DFT results

formula  space group  case  theory  remark  result
GaSb (gallium antimonide)  No. 216  (111)[11-2] shear at a constant hydrostatic pressure of 8 GPa, other stress components relaxed, stress and strain relative to the hydrostatic state  r²SCAN  -  stiffness of the softest long-wavelength acoustic mode at a shear strain of 17.5% 5.8 GPa
amorphous In-Zn oxide (In:Zn = 1:5)  -  Zn atom (bonded to 4 O; 3.24 Å from the defect) at an O vacancy holding one H (charge +1; as H on metal; the missing O was bonded to 4 Zn; nearest metals Zn at 1.9 Å, Zn at 2.0 Å, Zn at 2.0 Å, Zn at 2.6 Å and In at 3.0 Å)  r²SCAN  not checked against measurements; a learned potential made the glass; without the cell's charged background, about 0.2 eV higher per unit of positive charge; with the core hole its sign may differ  Zn 1s XPS binding energy shift (initial-state approximation) referenced to the mean of all Zn sites in the defect-free film 0.10 eV; initial-state Zn 1s core-level binding energy shift relative to the same atom in the defect-free structure -0.03 eV
cation-codoped polar orthorhombic HfO₂ containing Y (12.5% of cation sites) and Mo (6.25% of cation sites)  -  stress-free, one SQS (Hf₂₆Y₄Mo₂O₆₄), homogeneous switching, polar layers become spacers and spacers become polar  r²SCAN  not checked against measurements; another path to the same state is lower  ferroelectric switching barrier 46.2 meV per formula unit
cation-codoped polar orthorhombic HfO₂ containing Mg (3.12% of cation sites) and Ta (6.25% of cation sites)  -  stress-free, one SQS (Hf₂₉Ta₂MgO₆₄), homogeneous switching, polar layers become spacers and spacers become polar  r²SCAN+rVV10  -  cell volume per cation at the saddle point 34.93 Å3; theoretical band gap Eg (at the transition state) 4.63 eV
a shorted capacitor of polar (Pca21) Hf0.5Zr0.5O2 (111) between Pt(111) electrodes  -  6 cation planes thick, ordered alloy, fcc Pt strained to fit the film, abrupt single-domain model, polarization counted from cubic fluorite, with Si in place of all the outermost cations at its top interface, polarized away from the top interface  r²SCAN+rVV10  not checked against measurements; an electrode reconstructed; rough, as the potential in the film isn't linear; the film became distorted at an interface; an electrode reconstructed in the reference capacitor  top-contact Schottky barrier for electrons minus that of the stoichiometric contact 1.14 eV
the third transition state in the aqueous cleavage of the Ge-Si bond of Ge(OH)3-SiH3 (a cluster model of SiGe) by water (helped by NH3)  -  3 further explicit waters, etchant at 1 mol/L, associative path; at this point: H transfer  B3LYP-D4/C-PCM  -  germanium–silicon separation along the bond to the leaving group 4.193 Å; magnitude of the imaginary vibrational frequency 968 cm⁻¹
alpha-GaN  -  Li–Fe complex (Liᵢ–Fe(Ga)), charge 0, Cs symmetry, local vibrational mode: the 2nd highest of 6, mostly of atoms other than the defect's Li  RPBE at r²SCAN's lattice  may lie within the host's longitudinal optical band  ν_harm 738 cm⁻¹
low-density a-InGaZnO₄ (ρ = 5.24 g/cm³)  -  O atom (bonded to 3 In; to 4 In without the defect; 3.60 Å from the defect) at an O vacancy with one H 4.2 Å away (charge -1; as H on metal; the missing O was bonded to 2 In and 1 Zn; the metals nearest to the vacant site are In at 1.6 Å, In at 1.8 Å, Zn at 2.2 Å, Zn at 2.6 Å and In at 3.4 Å)  r²SCAN  such values missed their lab check; a learned potential made the glass; metals trap two of the electrons, and in HSE06 such forms are almost never as stable as charge +1  electric quadrupole coupling constant C_Q of the O-17 nucleus 4.84 MHz; EFG asymmetry parameter η 0.44
bare m-HfO₂(-111) surface  -  surface Hf atom (bonded to 6 O, and to N of the adsorbate; 0.9 Å below the adsorbate-free surface's top heavy atom; one of 2 alike) beside intact adsorbed Sn(NMe2)4, 0.76 nm⁻² coverage  r²SCAN on r²SCAN+rVV10 geometries  -  Hf Bader charge (ground state) 2.63 e; Bader charge on Hf in the core-hole state, including the charge of the hole 2.74 e; highest minus lowest initial-state Hf 4f7/2 core-level shift (CLS) among like atoms 0.20 eV
La₂O₃(0001) (hexagonal, hydroxylated, 10.0 OH/nm²)  -  Hf atom (in C4H13HfN2O; bonded to O and 2 N, and to 3 O of the surface) of the adsorbed product of the step O-Hf(NMe2)3* + H2O → O-Hf(NMe2)2(OH)* + HNMe2 (earlier: Hf(NMe2)4 binds at O-H and loses NMe2 as HNMe2), 0.83 nm⁻² coverage  PBEsol ΔSCF on r²SCAN+rVV10 geometries  its lab check passed, but had no case like this; one of several forms of this termination; the surface is metastable, as it has a lower form; its calibration, in a metal, may not carry over; the product may have lower forms; a little less sure, as it converged slowly; less sure for a transition metal in a compound  binding energy Eb of the hafnium 4f7/2 level with respect to the vacuum level of the surface without adsorbates (calibrated to one measured line) 18.57 eV
AlN (P63mc) at a doping level of 1.3×10²¹ cm⁻³ (2.78% substitution of Al by Tl)  -  periodic doping, neutral charge state, lattice vectors held at pristine r2SCAN values, 3m symmetry at the dopant  r²SCAN  not checked against measurements  average first-shell distance around thallium 2.153 Å; minimum nearest-neighbour distance of Tl 2.146 Å; maximum nearest-neighbour distance of Tl 2.175 Å; displacement of the Tl atom from its ideal lattice site 0.03 Å; average distance from the original host atom to its nearest neighbors before substitution 1.891 Å
hydroxylated α-Al₂O₃(0001) (15.3 bridging OH/nm²)  -  band of the O-H stretch of hydrogen-bonded OH bonded to two Al (one mode per cell) at the reacting site after the step O-H* + RuCp2 → O-Ru(C5H5)* + CpH, simulation cell of 1.4 nm²  r²SCAN+rVV10  the product may have lower forms  average length of the stretching bonds 0.962 Å; Cartesian spring constant between the bonded atoms along the internuclear axis 47.5 eV/Å²; hydrogen-bonded H···O separation 1.95 Å
gas-phase dissociative ionization e⁻ + P(NMe2)2 → P(NMe2) + NMe2⁺ (rearranged) + 2 e⁻  -  -  ωB97M-V//ωB97X-D3(BJ)  not checked against measurements  0 K thermochemical threshold energy 8.47 eV
amorphous In-Ga oxide (In:Ga = 1:5)  -  Ga atom (bonded to 4 O at 1.80 to 1.85 Å), defect-free, quenched sample 4  LAK on r²SCAN geometries  such values missed their lab check; a learned potential made the glass  gallium-71 quadrupolar coupling C_Q 5.2 MHz
IrSi (iridium silicide)  No. 62  K diffusion by exchange with a vacancy, at a Si lattice site with a paired Si vacancy, cell axes ordered b < a < c  PBEsol on r²SCAN geometries  not checked against measurements; the whole cell distorts, so it may depend on the cell's size; an upper bound; activation energies built on it missed their lab check  Em along [010] 2.57 eV; upper-bound activation energy for migration in three dimensions 3.30 eV; energy of the highest solute–vacancy exchange transition state above the lowest-energy solute–vacancy pair 1.07 eV
gas-phase silylation W((CH3)3CN)2(N(CH3)2)2 + Si2H6 → W((CH3)3CN)2(N(CH3)2)(SiH3) + SiH3N(CH3)2  -  -  PW6B95-D3(BJ)//ωB97X-D3(BJ)  not checked against measurements  molar reaction enthalpy ΔrH at T = 298 K -5.3 kJ mol⁻¹
amorphous In-Ga-Zn oxide (In:Ga:Zn = 2:3:1)  -  In atom (bonded to 6 O; 2.71 Å from the defect) at interstitial H (charge +1; as a hydroxyl; nearest metals Ga at 2.6 Å, Ga at 2.6 Å, In at 2.7 Å, Zn at 2.8 Å and Ga at 2.8 Å)  r²SCAN  such values missed their lab check, which had only other elements; a learned potential made the glass; includes a lasting rearrangement of the glass  quadrupole coupling constant C_Q of ¹¹⁵In 142 MHz; EFG asymmetry parameter η 0.28
AlH2Cl adsorbed on Al/Ru-terminated RuAl(110)  -  -  r²SCAN+rVV10//rev-vdW-DF2  the same calculation in rev-vdW-DF2 missed its lab check; the slab's lower magnetic state isn't used  adsorption energy, with more negative values meaning stronger binding -4.35 eV; formation energy (reference species: Al(s), HCl(g), H₂(g)) -4.44 eV
amorphous In-Ga-Zn oxide (In:Ga:Zn = 3:1:1)  -  O atom (bonded to 2 In and 1 Ga; 2.83 Å from the defect) at interstitial H (charge +1; as a hydroxyl; nearest metals In at 2.6 Å, In at 2.6 Å, In at 2.6 Å, Ga at 2.7 Å and In at 2.8 Å)  HSE06 on r²SCAN geometries  such values missed their lab check; a learned potential made the glass; includes a lasting rearrangement of the glass  electric quadrupole coupling constant C_Q of the O-17 nucleus 6.05 MHz
the gas-phase dissociation Cr(C2H4)(CO)5 → Cr(C2H4)(CO)4 + CO  -  -  PBE0-D3(BJ)//ωB97X-D3(BJ)  not checked against measurements  bond dissociation energy (BDE) at 0 K 1.47 eV
reaction RhF6* → RhF5* + F* on Si-terminated MnP-type RhSi(011) (axes b < a < c) precovered with 7.6 CH3 per nm²  -  A = 1.58 nm²  optB88-vdW//rev-vdW-DF2  the same calculation in rev-vdW-DF2 missed its lab check on clean surfaces' barriers; the layer rearranges into a higher form than its reference, and a lower one may exist; the search may have missed a lower arrangement of the layer; any barrier to entering the layer is left out  apparent activation energy relative to the gas-phase reactant -4.70 eV
TiAl intermetallic  No. 123  suspended 0.56 nm diameter [100]-oriented nanowire, Miller indices referred to the four-atom cell, 6 atoms per repeat, Al₃Ti₃, at 300 K, current parallel to the wire axis  RPBE on rescaled r²SCAN geometries  not checked against measurements; functionals differ widely on its moments  conductance in the ballistic limit (Fermi energy shifted by -0.2 eV) 2.77 G₀; conductance in the ballistic limit (Fermi energy shifted by -0.1 eV) 1.70 G₀; conductance in the ballistic limit (Fermi energy shifted by +0.1 eV) 1.37 G₀; conductance in the ballistic limit (Fermi energy shifted by +0.2 eV) 1.85 G₀
alpha-Ge  -  Si–N complex (Si(Ge)–N(Ge)), at the measured lattice, charge -1, Cs symmetry, local vibrational mode: the 5th highest of 5, an asymmetric Ge-Si-Ge stretch  r²SCAN  -  KE(defect Si)/KE(mode) 0.73; fraction of the mode's kinetic energy on a Ge atom 2.51 Å from the defect's Si atom (larger fraction of 2 such atoms) 0.08; squared amplitude of the normalised mass-weighted eigenvector on a Ge atom 2.51 Å from the defect Si, smaller of 2 such values 0.07; KE(defect N)/KE(mode) 0.04; kinetic energy distribution (KED) fraction for one germanium atom 1.98 Å from the defect's nitrogen 0.02; angular deviation from ⟨110⟩ of the motion of the silicon atom in the defect 3 degrees
solid Cu(C11H19O2)(C8H18Si2) (C11H19O2 has SMILES CC(C)CC(=O)C=C([O-])C(C)(C)C, C8H18Si2 has SMILES C[Si](C)(C)C#C[Si](C)(C)C)  -  crystal of discrete molecules packed in P21/c, 4 f.u. in the primitive cell  r²SCAN+rVV10//rev-vdW-DF2  the same calculation in rev-vdW-DF2 missed its lab check on differences between like compounds; melting and decomposition are ignored; a very soft mode may overstate the entropy and pressure  log₁₀[p_vap(75 °C)/Pa] -0.9; log₁₀[p_vap(125 °C)/Pa] 1.8
interstitial C near the interface of SiO2 on 4H-SiC(1-100)  -  2.4 Å into the 4H-SiC from interface 1, bonded to 1 C + 2 Si at charge +2, bonded to 1 C + 3 Si at charge -2  HSE  one site in one model; the defect moves or rebonds away from this site  M_tot (spin) for charge state 0 0.00 μ_B; nearest-neighbour distance of the C atom (C–C), q = 0 1.528 Å; IAO charge of the C atom, charge state 0 -0.81 e
Ge–O scission by OH⁻(aq) in the Ge(OH)₃-OSiH₃ cluster representing the oxide of SiGe  -  microsolvated by 4 extra waters, 1 mol/L etchant, associative route  ωB97M-V/SMD//B3LYP-D4  this method missed its lab check; the change with temperature is unreliable  Gibbs free energy barrier at 80 °C (largest rise from the reactants or any preceding minimum) 28.7 kJ mol⁻¹; common logarithm of the transition-state theory (TST) rate per bond per second in 1 molar etchant at 80 °C 8.6
orthorhombic Hf₀.₅Zr₀.₅O₂(100) slab supported on non-crystalline SiO₂  -  O atom (bonded to 1 Si at 1.59 Å and 1 Hf at 2.03 Å with an angle of 119°; 2.6 Å from the defect's centre; 1.1 Å into the amorphous SiO2 from the interface) at an O vacancy with added N (charge +1; 0.6 Å into the orthorhombic Hf0.5Zr0.5O2 from the interface) in a stack  HSE06 ΔSCF  atoms' shifts narrowly missed their lab check; one small model of the interface; the alloy is an ordered stand-in; includes a wider rearrangement of the stack  O 1s chemical shift relative to the same atom in the absence of the defect 0.26 eV
unsupported (011) nanosheet comprising 8 cationic layers of orthorhombic Pca21-Hf₀.₅Zr₀.₅O₂  -  alternating hafnium and zirconium planes, polar direction c, 1 by 2 cell of area 75 Å² in which the positive face gains 3 OH⁻ and the negative face gains 3 H⁺  r²SCAN+rVV10  not checked against measurements; it may have no barrier to the lower form; only metastable  mean cation–O bond length for 2-coordinate O on the negatively polarized surface 2.03 Å; mean QTAIM charge of O coordinated by 2 cations at the negative-polarization surface -1.32 e; mean cation–O bond length for 3-coordinate O on the negatively polarized surface 2.11 Å; average length of the bond from OH to its 1 coordinating metal ion at the negative polar termination 2.04 Å; mean q_Bader of OH bound to 1 cation (P− surface) -0.66 e
clean GaAs(111)A-2×2  -  reaction Zn(CH3)2(g) → ZnCH3* + CH3* (dissociative adsorption; ZnCH3 goes to the As atom and CH3 to the Ga atom) at two bonded surface atoms (bare Ga and bare As), 1.66 nm² cell  transition-state theory on RPBE//r²SCAN+rVV10  r2SCAN+rVV10 missed its lab check on barriers; a lower path may exist  log10(rate/s⁻¹) per free site from the gas at 1 Torr, 400 °C -3.5; log10(rate/s⁻¹) per free site from the gas at 1 Torr, 550 °C -2.5; log10(rate/s⁻¹) per free site from the gas at 1 Torr, 700 °C -1.8
a-C:H with 36 at.% H (modeled as C₉₆H₅₄)  -  reaction C=C + NH3 → C(NH2)-CH of one molecule with one C=C bond, averaged over 3 representative bonds  PBE0-D3(BJ) on r²SCAN+rVV10 geometries  the same calculation in r2SCAN+rVV10 missed its lab check on reaction energies; the glass is a bond-switching model  ΔEr with respect to the isolated gas molecule and the empty glass host (exothermic if < 0) 1.00 eV
pristine NiAl(110)  -  surface Al atom (bonded to 6 Ni and 2 Al, and to N of the adsorbate; 0.2 Å above the adsorbate-free surface's top heavy atom) beside intact adsorbed EtNH2, 1.08 nm⁻² coverage  r²SCAN on r²SCAN+rVV10 geometries  -  Al Bader charge (ground state) 1.77 e; Bader charge on Al in the core-hole state, including the charge of the hole 0.35 e
fluorite CaF₂  -  S hopping between interstitial positions, path: the lowest for long-range travel, charge +2  r²SCAN  a rival form or path lies close; not checked against measurements  activation energy for migration under hydrostatic strain, volume change -1.5% 1.244 eV; activation energy for migration under hydrostatic strain, volume change +1.5% 1.171 eV; Em at -2% biaxial (001) in-plane strain, most favourable orientation 1.223 eV; Em at +2% biaxial (001) in-plane strain, most favourable orientation 1.089 eV; minimum hopping barrier among orientations at ε = -1% under uniaxial stress σ ∥ [110] 1.145 eV; minimum hopping barrier among orientations at ε = +1% under uniaxial stress σ ∥ [110] 1.118 eV